A neutral W vacancy defect (Vac_W) (next to 2 Ge and 8 Si) in ordered WGe₀.₅Si₁.₅ (P2₁/m, monoclinic) (pure-element reservoirs, 24-atom supercell) was studied in HSE06 (remark: doubtful: it includes the strain energy of another functional's geometry), where its energy of formation equals 3.1 eV.
Within r2SCAN, neutral Zn on the Te site (Zn_Te) (next to 3 Cd and 1 Zn) in ordered Mg₀.₂Cd₀.₆Zn₀.₂Te (Cm, monoclinic) (pure-element reservoirs, 30-atom supercell) (remark: doubtful) is found to have an energy of formation of 3.6 eV.
Within r2SCAN, a neutral Si vacancy defect (Vac_Si) (next to 2 Ge and 2 Si) in ordered Ge₀.₄Si₀.₆ (I4₁, tetragonal) (in the germanium-rich limit, using a cell of 40 atoms) is found to have an energy of formation of 3.5 eV.
A neutral S vacancy (site 2 of 6) in Sn5S6Se4 (P3m1) (45-atom cell, from the pure elements) was studied in PET-MAD-S 1.6+D3(BJ) (machine-learned potential), where its energy of formation equals 1.7 eV.
A neutral W vacancy defect (Vac_W) (site 3 of 6) in TiTaW₁₄ (Cmmm, orthorhombic) (pure-element reservoirs, 32-atom supercell) was studied in SevenNet-l3i5 (machine-learned potential), where its energy of formation equals 3.2 eV.
Within MACE-MPA-0 (machine-learned potential), a neutral H interstitial in HfCoAs (Pnma) (24-atom cell, from the pure elements) is found to have an energy of formation of 0.3 eV.
A neutral As vacancy defect (Vac_As) (site 2 of 3) in Ba₂AuCu₃As₄ (P4̄m2, tetragonal) (pure-element reservoirs, 40-atom supercell) was studied in LDA+SOC (remark: doubtful: it includes the strain energy of another functional's geometry), where its energy of formation equals 1.2 eV.
Neutral Ge on the Pt site (Ge_Pt) in a sheet of Ge₂PtS₂Te₂ (pure-element reservoirs, 35-atom supercell) was studied in HSE06, where its energy of formation equals 2.4 eV.
Within r2SCAN+rVV10, a neutral S vacancy defect (Vac_S) (site 3 of 7) in W₃SnS₇Se (P3m1, trigonal) (pure-element reservoirs, 36-atom supercell) (remark: doubtful: the cells may differ in a second way, such as a distortion that only some of them made, so their differences needn't come from the stated change) is found to have an energy of formation of -1.0 eV.
Within PET-OMat-S (machine-learned potential), a neutral Ag vacancy (14-fold site) in Pd4Ag3Te (I4/mmm) (32-atom cell, from the pure elements) is found to have an energy of formation of 1.0 eV.
A neutral Pt vacancy in ScHfPtPd (F-43m) (32-atom cell, from the pure elements) was studied in PBEsol, where its energy of formation equals 3.1 eV.
Within SOGGA, a neutral Au vacancy defect (Vac_Au) (next to 2 Au, 4 In and 2 Sb) in InAu₂Sb (Pm, monoclinic) (pure-element reservoirs, 32-atom supercell) (remark: doubtful: it includes the strain energy of another functional's geometry) is found to have an energy of formation of 0.8 eV.
Within optB86b-vdW, a neutral Ba self-interstitial (Baᵢ) in BaTl₂Cr₂O₈ (R3̄m, rhombohedral) (pure-element reservoirs, 26-atom supercell) (remark: doubtful: it includes the strain energy of another functional's geometry) is found to have an energy of formation of -0.2 eV.
A neutral Pt vacancy defect (Vac_Pt) (site 1 of 3) in Pt₅AgZn₆ (Cmmm, orthorhombic) (pure-element reservoirs, 36-atom supercell) was studied in HSE06 (remark: doubtful: it includes the strain energy of another functional's geometry), where its energy of formation equals 2.0 eV.
Within TM, a neutral interstitial H atom (Hᵢ) in SnPtS₄ (P3̄m1, trigonal) (pure-element reservoirs, 36-atom supercell) (remark: doubtful: it includes the strain energy of another functional's geometry) is found to have an energy of formation of 0.9 eV.
Within HSE06, neutral Nb on the vanadium site (Nb_V) in HfNb₂VN₄ (P3m1, trigonal) (pure-element reservoirs, 32-atom supercell) (remark: doubtful: it includes the strain energy of another functional's geometry) is found to have an energy of formation of -0.9 eV.